With DFT (r2SCAN), we obtain for CsNaI2 in P4/nmm a mh* (harmonic average over directions) of 0.953 m_0.

Calculations on MgHg4STe4 in Imm2 (-1% uniaxial strain along [001]) with DFT-PBEsol yield a minimum optical phonon frequency ω_min at the Γ point (imaginary modes negative) of 13.77 cm⁻¹.

With DFT (LDA), we obtain for Pb3SnO6 in #148 (remark: without LO-TO splitting) an ω_max(Γ) of 646 cm⁻¹.

Calculations on CaZn2WAs4 in #121 with DFT-PBEsol yield a minimum optical phonon frequency ω_min at the Γ point (imaginary modes negative) of 15.54 cm⁻¹.

With PBEsol+SOC, we obtain for Mn8SeTe7 in P3m1 (remark: not the ground state) a net spin moment of 2.5 μ_B/atom.

Calculations on ScInO3 in Pnma with DFT-PBEsol yield a cell volume per atom of 12 Å3/atom.

Calculations on TiSi4C5 in #44 with GFN1-xTB (tight binding) yield a cell volume per atom of 11 Å3/atom.

With DFT-PBEsol, we obtain for HfAgZnIn in #99 a bulk modulus K of 107 GPa.